Simulation summary

With transition-state theory on r²SCAN+rVV10, we obtain for the reaction O-H* + HfCl4 → O-HfCl3* + HCl at a full inhibitor layer of (3-aminopropyl)triethoxysilane (bound by APTES + H* → SiC7H18NO2* + C2H6O; 1.4 per nm²), less one molecule per cell, on amorphous SiO2 with 4.1 OH/nm² (surface cell area 1.45 nm², p = 10 Pa) (remark: not checked against measurements; one patch of a glass that a learned potential made; the slab has a lower form; with estimated vibrations) a log10(r_net / s⁻¹) per site at 150 °C, competing reactions neglected of 3.2, a log10(r_net / s⁻¹) per site at 250 °C, competing reactions neglected of 4.1 and a log10(r_net / s⁻¹) per site at 350 °C, competing reactions neglected of 4.1.